Simulation summary

Compound, Symmetry, Case, Functional, Remark, Result, experiment
B2NP, #160, "neutral boron vacancy (V_B) (next to 3 N and 1 P), relative to the pure elements, supercell of 28 atoms", r²SCAN, doubtful: it includes the strain energy of another functional's geometry, defect formation energy 1.02 eV, -
TaPO5 (100), #129, thickness t = 12.9 Å, vdW-DF-cx, -, ionization potential 7.73 eV, -
wurtzite AlSb, P63mc, "(11-20) surface, 10.9 Å film", rSCAN, -, electron affinity 3.85 eV, "AlSb (zincblende, F-43m): electron affinity = 3.6 eV (300 K)"
CdSrSbF, #129, -, PET-MAD-S 1.6 (machine-learned potential), -, shear modulus (Hill average) 23.96 GPa; Young's modulus (Hill average) 61.60 GPa; elastic constant C11 102.1 GPa; elastic constant C12 22.92 GPa; elastic constant C13 33.93 GPa; elastic constant C33 56.58 GPa, -
SnZrSe4, -, 2D slab, PBEsol, -, lattice constant a 3.744 Å; lattice constant b 6.644 Å; mean distance to the nearest neighbour 2.681 Å; height between the outermost atoms 3.183 Å; mean distance from Zr to its 6 nearest neighbours 2.689 Å, -
HgZnSTe, R3m, "Li substituting for Hg, 1 in 7", MACE-MPA-0 (machine-learned potential), -, substitution energy -1.66 eV, -
SnGe2N4, #11, -, PBEsol, -, lattice constant a 8.268 Å; lattice constant b 3.190 Å; lattice constant c 8.338 Å, -
Al4GaP5, #8, -, PBE, -, calculated widest gap near the Fermi level 1.569 eV; calculated gap between filled and empty levels 1.569 eV, -
InAl2GaO6, R3, -, r²SCAN, -, calculated band gap 3.87 eV, -
CaBa2F6, #164, -, PBEsol, -, bulk modulus 66 GPa, -
Y2SSe2 (11-20), #187, thickness t = 8.8 Å, PBE, -, surface energy 0.60 J/m², -
LaSbO4 (lanthanum orthoantimonate), #60, "(010)-oriented surface, thickness t = 6.5 Å", PBEsol, -, surface energy 0.96 J/m², -
AlGa3InBP6, #1, "arsenic-for-phosphorus substitution (As_P) (site 5 of 6), 1/24 substitution", r²SCAN, -, lattice constant a 5.413 Å; lattice constant b 6.542 Å; lattice constant c 7.604 Å; mean distance from the doped site to its 4 nearest neighbours 2.438 Å; change in volume per atom 0.442 %, -
Cd2STe, R3m, "(11-20) surface, 4.4 Å film", PBEsol, -, calculated band gap 2.01 eV, -
Si3CGe2 (100), #119, thickness t = 5.4 Å, PBEsol, -, density of states within about 0.2 eV of the Fermi level 0.424 states/eV per atom, -
TiZrN (010), #65, thickness t = 15.4 Å, PBE, -, mean distance to the nearest neighbour 2.149 Å; distance between the film's outermost nuclei 14.39 Å; shortest distance between two atoms 2.097 Å, -
ZrGe2Si3O12, P1, -, B3LYP, -, calculated band gap 6.57 eV, -
cubic BTO, #221, -, PBE, -, mean electronic relative permittivity 6.783; long-wavelength refractive index (mean over directions) 2.604; birefringence (extraordinary less ordinary index) 0.000, "refractive index = 2.42 (cubic, mean index); BaTiO3 (P4mm): electronic permittivity = 5.76 (approximate, square of visible refractive index 2.4); BaTiO3 (tetragonal, P4mm): size of the birefringence = 0.055 (single crystal, at 589 nm, 298 K)"
GaInTe2, #23, -, optB86b-vdW, doubtful: it includes the strain energy of another functional's geometry, energy of mixing from InTe and GaTe in the I4/mcm structure 7.281 meV/atom, -
Sb2SSeTe, R3m, "sheet, 3 layers", r2SCAN+D3(BJ), doubtful, ionization potential 4.97 eV, -
ScLaTe3, #156, "2D slab, 3-layer-thick film", PBE+D3(BJ), -, calculated band gap 0.00 eV, -
tetragonal silicon disulfide (110), -, thickness t = 8.0 Å, PBE, -, surface energy 0.56 J/m², -
KLaTi2O6, P4/mmm, "Ba substituting for K, 1 in 4", PBEsol, doubtful: it includes the strain energy of another functional's geometry, substitution energy -2.00 eV, -
CoFe, Cmmm, "(100) surface, 9.7 Å film", PBE, -, calculated band gap 0.00 eV, "bulk CoFe (phase not stated): band gap = 0 eV (metallic, no gap)"